Simulation summary

- Nb<sub>2</sub>Zr<sub>3</sub>Ge<sub>3</sub> (P6<sub>3</sub>/mcm): r²SCAN bulk modulus 148 GPa
- aluminum phosphate (I-42m): r²SCAN formation energy -2.51 eV/atom [experimental value: AlPO4 (phase not stated): formation enthalpy = -1733.8 kJ/mol (single crystal, 298 K)]